Simulation summary

At the a mean-field microkinetic model on optB88-vdW//rev-vdW-DF2 (worse than guessing on published processes) level, MoCl4/SiH2I2 thermal ALD of Mo3Si (MoCl4 dosed first) on Si-terminated Mo3Si(110) (doses: 10 Pa for 2 s then 100 Pa for 10 s, with 5 s purges) (remark: this model missed its lab check; some by-products' volatility is assumed; self-limited growth, off the film's composition) shows a net Mo atom uptake per ALD cycle at 100 °C of 3.3 atoms/nm² and a net Si atom uptake per ALD cycle at 100 °C of 6.5 atoms/nm².

At the a mean-field microkinetic model on rev-vdW-DF2 (worse than guessing on published processes) level, thermal ALD of MoSi2 on the Si-terminated (112) face of MoSi2 in its tetragonal structure (MoI4 pulse then SiH2I2 pulse) (doses: 10 Pa for 2 s then 100 Pa for 10 s, with 5 s purges) (remark: this model missed its lab check; growth from the precursor alone may be false; some by-products' volatility is assumed; saturation is unsure, as dense layers rebuild the surface; unlimited, CVD-like growth from an endless supply of gas, with solid MoI2 favoured; the amount may depend on the film's assumed reach) shows a net Mo atom uptake per ALD cycle at 400 °C of 31 atoms/nm² and a net Si atom uptake per ALD cycle at 400 °C of 63 atoms/nm².

According to a mean-field microkinetic model on rev-vdW-DF2 (worse than guessing on published processes), molybdenum thermal ALD on the Mo(110) surface by alternating MoF6 and B2H6 pulses (doses: 10 Pa for 2 s then 100 Pa for 10 s, with 5 s purges) (remark: this model missed its lab check; by-products leave only because the model's crowding weakens their binding; self-limited growth, with solid MoB favoured) has a net Mo atom uptake per ALD cycle at 100 °C of 1.2 atoms/nm² and a net Mo atom uptake per ALD cycle at 200 °C of 0.16 atoms/nm².